Crystal, System, Functional, Shortest adsorbate–surface V–Cu distance [Å]
"VCl4 on unpassivated, bare Cu(111)", molecularly adsorbed at 1.14 per nm², rev-vdW-DF2, 2.36